Simulation summary

At the r2SCAN+rVV10 level, a short-circuited metal-insulator-metal stack (metal: Ni(111), insulator: wurtzite AlN(0001)) (8 cation planes thick, fcc Ni strained to fit the film, abrupt single-domain model, at the interface that the polarization points away from) (remark: not checked against measurements) shows a density of atomic contacts across the interface between film-side N and electrode-side Ni of 21.0 per nm², a shortest distance from a film nitrogen atom to an electrode nickel atom of 1.93 Å, a mean contact distance d(N_film–Ni_electrode) of 2.13 Å, a density of atomic contacts across the interface between film-side Al and electrode-side Ni of 18.0 per nm², a shortest distance from a film aluminum atom to an electrode nickel atom of 2.61 Å and a mean contact distance d(Al_film–Ni_electrode) of 2.70 Å.
At the r2SCAN+rVV10 level, a short-circuited LaNiO3(001)/wurtzite AlN(0001)/LaNiO3(001) capacitor with NiO2-terminated electrodes (8 cation planes thick, cubic perovskite LaNiO3 strained to fit the film, single domain, at the interface that the polarization points away from) (remark: not checked against measurements; an electrode reconstructed; an interface reacted) shows a density of atomic contacts across the interface between film-side N and electrode-side Ni of 12.0 per nm², a shortest distance from a film nitrogen atom to an electrode nickel atom of 1.75 Å, a mean contact distance d(N_film–Ni_electrode) of 1.86 Å, a density of atomic contacts across the interface between film-side Al and electrode-side O of 24.0 per nm², a shortest distance from a film aluminum atom to an electrode oxygen atom of 1.78 Å and a mean contact distance d(Al_film–O_electrode) of 1.83 Å.